Calculated properties

| Formula | System | Theory | Remark | Result |
|---|---|---|---|---|
| AP-stacked bilayer HfSe₂ along the sliding path from AbC AcB to AbC BaC | -2% in-plane biaxial strain, sites labeled bottom to top, uppercase for anions and lowercase for cations | optB86b-vdW | not checked against measurements; rough, as the gap is nearly or fully closed | change in the electrostatic potential step (vacuum above minus below) -185.2 mV; switchable 2D polarization (half the magnitude of the change in the vertical dipole per area) 0.820 pC/m |
| parallel bilayer of SnS2 on H-MoTe2 sliding from AbA BcA to AbA CaB stacking | site order bottom to top, uppercase = anion, coherently strained layers | r²SCAN+rVV10 | not checked against measurements; rough, as the gap is nearly or fully closed | change in the electrostatic potential step (vacuum above minus below) 168.0 mV; switchable 2D polarization (half the magnitude of the change in the vertical dipole per area) 0.744 pC/m; interlayer binding energy (in AbA BcA stacking) 19.07 meV/Å²; sliding barrier (out of AbA BcA stacking) 29.93 meV per unit cell; sliding barrier per area (out of AbA BcA stacking) 2.678 meV/Å²; sliding barrier (out of AbA CaB stacking) 5.52 meV per unit cell |
| monolayer α-In₂Se₃ (tetrahedral side down) sliding over monolayer α-In₂Se₃ (tetrahedral side up) from the AcBbA BcCaB to the AcBbA CaAbC configuration | -4% in-plane biaxial strain, sites labeled bottom to top, uppercase for anions and lowercase for cations | HSE06-D3(BJ) on r²SCAN+rVV10 geometries | not checked against measurements; a layer's own planes slip at some shifts, so it may keep its form only by symmetry | change in the electrostatic potential step (vacuum above minus below) 16.1 mV; switchable 2D polarization (half the magnitude of the change in the vertical dipole per area) 0.071 pC/m |
| bilayer of WSSe (S-W-Se from the bottom) on MoSe2 sliding from AbA BaB to AbA CbC stacking | site order bottom to top, uppercase = anion, coherently strained layers | HSE06-D3(BJ) on r²SCAN+rVV10 geometries | not checked against measurements | change in the electrostatic potential step (vacuum above minus below) -11.4 mV; switchable 2D polarization (half the magnitude of the change in the vertical dipole per area) 0.050 pC/m |
| R-stacked bilayer WSe₂ sliding from the AbA BcB to the AbA CaC configuration | -4% in-plane biaxial strain, sites labeled bottom to top, uppercase for anions and lowercase for cations | HSE06-D3(BJ) on r²SCAN+rVV10 geometries | not checked against measurements | change in the electrostatic potential step (vacuum above minus below) 63.5 mV; switchable 2D polarization (half the magnitude of the change in the vertical dipole per area) 0.281 pC/m |
| an antiparallel bilayer of ZrS2 on H-MoTe2 sliding from AbA BaC to AbA CbA stacking | sites lettered from the bottom, anions in capitals, strained to a common lattice | LDA | not checked against measurements; rough, as the gap is nearly or fully closed | change in the electrostatic potential step (vacuum above minus below) -61.5 mV; switchable 2D polarization (half the magnitude of the change in the vertical dipole per area) 0.272 pC/m; sliding barrier (out of AbA CbA stacking) 40.92 meV per unit cell; sliding barrier per area (out of AbA CbA stacking) 3.795 meV/Å²; sliding barrier (out of AbA BaC stacking) 6.08 meV per unit cell; peak interlayer shear stress (out of AbA CbA stacking) 787 MPa |
| R-type (parallel) bilayer InSe sliding from the AbbA BccB state to the AbbA CaaC state | registry given bottom first, anions in caps | HSE06-D3(BJ) on r²SCAN+rVV10 geometries | not checked against measurements | change in the electrostatic potential step (vacuum above minus below) -0.5 mV; switchable 2D polarization (half the magnitude of the change in the vertical dipole per area) 0.002 pC/m |
| a bilayer of H-MoSTe (S-Mo-Te from the bottom) on WSe2 sliding from AbA BaB to AbA CbC stacking | sites lettered from the bottom, anions in capitals, strained to a common lattice | HSE06-D3(BJ) on r²SCAN+rVV10 geometries | not checked against measurements | change in the electrostatic potential step (vacuum above minus below) -32.1 mV; switchable 2D polarization (half the magnitude of the change in the vertical dipole per area) 0.142 pC/m |
| AP-stacked bilayer HfS₂ along the sliding path from AbC AcB to AbC BaC | at 4 GPa vertical pressure, sites listed from the bottom up, capitals for anions | HSE06-D3(BJ) on r²SCAN+rVV10 geometries | not checked against measurements | change in the electrostatic potential step (vacuum above minus below) -37.2 mV; switchable 2D polarization (half the magnitude of the change in the vertical dipole per area) 0.165 pC/m |
| AP-stacked bilayer ZrSe₂ along the sliding path from AbC AcB to AbC BaC | -4% in-plane biaxial strain, sites labeled bottom to top, uppercase for anions and lowercase for cations | LDA | not checked against measurements; rough, as the gap is nearly or fully closed | change in the electrostatic potential step (vacuum above minus below) -73.4 mV; switchable 2D polarization (half the magnitude of the change in the vertical dipole per area) 0.325 pC/m; sliding barrier 11.39 meV per unit cell; sliding barrier per area 1.037 meV/Å²; peak interlayer shear stress 253 MPa |
| R-stacked bilayer MoS₂ sliding from the AbA BcB to the AbA CaC configuration | -2% in-plane biaxial strain, sites labeled bottom to top, uppercase for anions and lowercase for cations | HSE06-D3(BJ) on r²SCAN+rVV10 geometries | not checked against measurements | change in the electrostatic potential step (vacuum above minus below) 88.3 mV; switchable 2D polarization (half the magnitude of the change in the vertical dipole per area) 0.391 pC/m |
| parallel H-MoTe₂ homobilayer along the lateral displacement pathway from AbA BcB to AbA CaC | at 4 GPa vertical pressure, sites listed from the bottom up, capitals for anions | HSE06-D3(BJ) on r²SCAN+rVV10 geometries | not checked against measurements | change in the electrostatic potential step (vacuum above minus below) 211.7 mV; switchable 2D polarization (half the magnitude of the change in the vertical dipole per area) 0.937 pC/m |
| AP-stacked bilayer SnSe₂ along the sliding path from AbC AcB to AbC BaC | +4% in-plane biaxial strain, sites labeled bottom to top, uppercase for anions and lowercase for cations | HSE06-D3(BJ) on r²SCAN+rVV10 geometries | not checked against measurements | change in the electrostatic potential step (vacuum above minus below) -59.1 mV; switchable 2D polarization (half the magnitude of the change in the vertical dipole per area) 0.262 pC/m |
| a parallel bilayer of SnS2 on GaSe sliding from AbbA BcA to AbbA CaB stacking | sites lettered from the bottom, anions in capitals, strained to a common lattice | HSE06-D3(BJ) on r²SCAN+rVV10 geometries | not checked against measurements | change in the electrostatic potential step (vacuum above minus below) 46.4 mV; switchable 2D polarization (half the magnitude of the change in the vertical dipole per area) 0.206 pC/m |
| bilayer of α-In2Se3-type In2S3 (fourfold side down) sliding from AbBcA BcCaB to AbBcA CaAbC stacking | registry given bottom first, anions in caps | HSE06-D3(BJ) on r²SCAN+rVV10 geometries | not checked against measurements; a layer's own planes slip at some shifts, so it may keep its form only by symmetry | change in the electrostatic potential step (vacuum above minus below) -10.6 mV; switchable 2D polarization (half the magnitude of the change in the vertical dipole per area) 0.047 pC/m |
| R-type (parallel) bilayer GaSe sliding from the AbbA BccB state to the AbbA CaaC state | registry given bottom first, anions in caps | r²SCAN+rVV10 | not checked against measurements | change in the electrostatic potential step (vacuum above minus below) 35.4 mV; switchable 2D polarization (half the magnitude of the change in the vertical dipole per area) 0.157 pC/m; interlayer binding energy 14.80 meV/Å²; sliding barrier 13.75 meV per unit cell; sliding barrier per area 1.129 meV/Å²; 2D elastic constant C11 of one layer 84.3 N/m |
| antiparallel bilayer of MoSe2 on WSe2 sliding from AbA BaB to AbA CbC stacking | site order bottom to top, uppercase = anion, coherently strained layers | HSE06-D3(BJ) on r²SCAN+rVV10 geometries | not checked against measurements | change in the electrostatic potential step (vacuum above minus below) 1.7 mV; switchable 2D polarization (half the magnitude of the change in the vertical dipole per area) 0.008 pC/m |
| a parallel bilayer of H-WTe2 on H-MoTe2 sliding from AbA BcB to AbA CaC stacking | sites lettered from the bottom, anions in capitals, strained to a common lattice | HSE06-D3(BJ) on r²SCAN+rVV10 geometries | not checked against measurements | change in the electrostatic potential step (vacuum above minus below) 100.4 mV; switchable 2D polarization (half the magnitude of the change in the vertical dipole per area) 0.444 pC/m |
| AP-stacked bilayer PtS₂ along the sliding path from AbC AcB to AbC BaC | -4% in-plane biaxial strain, sites labeled bottom to top, uppercase for anions and lowercase for cations | HSE06-D3(BJ) on r²SCAN+rVV10 geometries | not checked against measurements | change in the electrostatic potential step (vacuum above minus below) -144.9 mV; switchable 2D polarization (half the magnitude of the change in the vertical dipole per area) 0.641 pC/m |
| a parallel bilayer of boron phosphide on WS2 sliding from AbA Bc to AbA Ca stacking | sites lettered from the bottom, anions in capitals, strained to a common lattice | optB86b-vdW | not checked against measurements; only one of the two stackings is stable, so it can't switch | change in the electrostatic potential step (vacuum above minus below) -20.7 mV; switchable 2D polarization (half the magnitude of the change in the vertical dipole per area) 0.092 pC/m |
| R-stacked bilayer MoSe₂ sliding from the AbA BcB to the AbA CaC configuration | at 4 GPa vertical pressure, sites listed from the bottom up, capitals for anions | HSE06-D3(BJ) on r²SCAN+rVV10 geometries | not checked against measurements | change in the electrostatic potential step (vacuum above minus below) 188.2 mV; switchable 2D polarization (half the magnitude of the change in the vertical dipole per area) 0.833 pC/m |
| bilayer of H-MoSTe (S-Mo-Te from the bottom) on MoSe2 sliding from AbA BaB to AbA CbC stacking | site order bottom to top, uppercase = anion, coherently strained layers | HSE06-D3(BJ) on r²SCAN+rVV10 geometries | not checked against measurements | change in the electrostatic potential step (vacuum above minus below) -32.9 mV; switchable 2D polarization (half the magnitude of the change in the vertical dipole per area) 0.145 pC/m |
| a bilayer of WSSe (Se-W-S from the bottom) on MoSSe (Se-Mo-S from the bottom) sliding from AbA BaB to AbA CbC stacking | sites lettered from the bottom, anions in capitals, strained to a common lattice | HSE06-D3(BJ) on r²SCAN+rVV10 geometries | not checked against measurements | change in the electrostatic potential step (vacuum above minus below) 10.5 mV; switchable 2D polarization (half the magnitude of the change in the vertical dipole per area) 0.046 pC/m |
| bilayer of MoSSe (S-Mo-Se from the bottom) on MoSe2 sliding from AbA BaB to AbA CbC stacking | site order bottom to top, uppercase = anion, coherently strained layers | HSE06-D3(BJ) on r²SCAN+rVV10 geometries | not checked against measurements | change in the electrostatic potential step (vacuum above minus below) -13.3 mV; switchable 2D polarization (half the magnitude of the change in the vertical dipole per area) 0.059 pC/m |